HSE06 gives Ba2GaSnSe5 (Cmc21) a computed energy gap of 0.00 eV. HSE06 predicts that Na3H2F (P-3m1) has a computed energy gap of 4.79 eV. r²SCAN+rVV10 predicts that (ClO2)RuF6 (P2/c) has a computed energy gap of 1.32 eV. HSE06 gives K2SiAs2 (Ibam) a computed energy gap of 1.72 eV.